Simulation summary

Bi4O4TeSe (Cmmm) (-1% uniaxial strain along [010]) was studied in DFT (PBEsol), where its E_strain equals 0.661 meV/atom and its stress along the uniaxial loading direction (positive for tension) equals -0.937 GPa.
Within SevenNet-0 (machine-learned potential), rhombohedral ordered Ga₀.₅Al₀.₅P (#160) ((0001) biaxial strain, ε = -4.5%) is found to have an E_strain of 42.03 meV/atom and an avg. in-plane stress (+ = tension) of -7.452 GPa.
Within TPSS, monoclinic ordered SnS₀.₂₅Se₁.₇₅ (#6) (remark: doubtful) is found to have a CBM effective mass of 0.32 mₑ.
Within PW91, WRe3 (P4/mmm) is found to have a density of states within about 0.2 eV of the Fermi energy of 0.913 states/eV per atom.
Within DFT-LDA, rhombohedral SnCd₂GeO₆ (#146) (at p = 4 GPa) (remark: doubtful) is found to have a volume of 10.8 Å3/atom.
orthorhombic MoWZr (#74) (ε_biax = +1% in the (001) plane, all other strains zero) was studied in vdW-DF-C09, where its density of states within about 0.2 eV of the Fermi energy equals 0.513 states/eV per atom, its E_strain equals 5.453 meV/atom and its avg. in-plane stress (+ = tension) equals 4.589 GPa.
Within SCAN, MnTe (P63/mmc) (at 1 GPa) is found to have a magnetic moment per atom of 0.00 Bohr magnetons per atom.
Within WC, rhombohedral AlMg (#166) is found to have a volume of 19.3 Å3/atom.
Within MACE-MPA-0 (machine-learned potential), hexagonal Sb₂AlP₃ (#187) is found to have a formation energy per atom of 0.12 eV/atom.
orthorhombic In₂Sc₂YN₅ (#71) was studied in DFT (PBE) (remark: doubtful), where its relative permittivity εr (electronic contribution, averaged over directions) equals 10.19 and its zero-frequency electronic refractive index (directional average) equals 3.192.
Within DFT (PBE), hexagonal W₄V₃Hf₆P (#194) is found to have a lattice constant a of 8.251 angstrom and a lattice parameter c of 8.790 angstrom.
orthorhombic ZnCd₂S₂Se (#44) was studied in DFT (PBE), where its formation energy per atom equals -0.66 eV/atom.